Calculated properties

Within r2SCAN+rVV10, adsorbed O₃ on a bare α-Al₂O₃ (11̄02) surface (coverage 0.82 × 10¹⁴ cm⁻², molecular state) (remark: the gap nearly closes, so it's sensitive to the cell and method) is found to have a shortest interfacial O-Al bond, adsorbate O to substrate Al of 1.94 Å and a largest-magnitude change in O-O bond length on adsorption (signed) of 0.070 Å.